tetragonal InRh2NiB(1 0 1) [P4/mmm, tetragonal], non-spin-polarized; DFT-r2SCAN; WF 4.3 eV
orthorhombic RhSrSb [Pnma, orthorhombic]; r2SCAN+rVV10; ⟨γ⟩_Wulff 0.799 J m⁻²; percentage of total facet area from the dominant form in the equilibrium morphology 49 %; flatness of the Wulff construction 1.04; elongation of the equilibrium morphology 1.25; degree of sphericity of the equilibrium crystal habit 0.91; formation energy of a 5-nanometer particle -0.668 eV atom⁻¹
enargite-type copper(I) tetrathiophosphate, carriers: holes; DFT-HSE06; smallest principal hole effective mass (HSE06) 0.66 m_e; HSE06 hole effective mass along the heaviest direction 1.42 m_e; assured DOS mass m_d* for holes from HSE06 0.83 m_e; HSE06 hole complexity factor 1.7; assured N_v*K* for holes (HSE06) 1.0; smallest HSE06-calculated vertical energy distance from the hole band to the next band near the VB edge 0.02 eV
Sc5S7 [C2/m]; DFT-r2SCAN; volumetric mass density 3.22 g/cm3; energy above the convex hull of competing phases 51 meV per atom; cohesive energy per atom 5.55 eV atom⁻¹; DOS at E_F 0.17 per eV per atom
orthorhombic CoCrHf(0 1 0) [Amm2, orthorhombic]; DFT-r2SCAN; surface energy per unit area 2.3 J m⁻²
Mg3MnO4 [I4/mmm]; a search for hops corrected in HSE06 (with a learned potential, which alone relaxed some or all structures); E_m (Cu_i, lowest-barrier path, HSE06) 0.26 eV
monoclinic BiCsO2 [C2/c, monoclinic]; DD-RSH-CAM with spin-orbit coupling; offset of the lowest direct gap above the band gap calculated with DD-RSH-CAM 0.01 eV
orthorhombic silicon dioxide [Ibam, orthorhombic], substitutional Al on the Si site; r2SCAN, against HSE06's band edges; acceptor transition level relative to the valence band maximum 2.50 eV; energy separation between the deepest defect level and the nearest band edge 2.50 eV
orthorhombic Sn2WTh [Pnma, orthorhombic]; r2SCAN+rVV10; net spin moment 0.0 μB per atom
triclinic Mg3NaKO4(1 0 -1) [P-1, triclinic]; DFT-r2SCAN; surface energy per unit area 0.7 J m⁻²
trigonal Zn2CaSb2(10-11) [P-3m1, trigonal]; DFT-r2SCAN; surface energy per unit area 0.3 J m⁻²
WC-type hafnium monosulfide; r2SCAN+rVV10; bulk modulus B_0 164 GPa
Bi15Sc16AlO48 [R3]; r2SCANh; calculated electronic band gap E_g with SOC included 3.75 eV; volumetric mass density 7.22 g/cm3; energy above the convex hull of competing phases 66 meV per atom
alpha-stannous oxide [P4/nmm, tetragonal]; r2SCAN+rVV10; formation energy per atom -1.4 eV atom⁻¹; vs experiment: formation enthalpy = -68.4 kcal/mol (single crystal, 298 K)
rhombohedral Sb2TeSe2 [R-3m, rhombohedral]; r2SCAN+rVV10; volumetric mass density 6.07 g/cm3; energy above the convex hull of competing phases 47 meV per atom; cohesive energy per atom 2.89 eV atom⁻¹
Ba2HfO4 [I4/mmm]; DFT-r2SCAN; surface oxygen vacancy formation energy 5.99 eV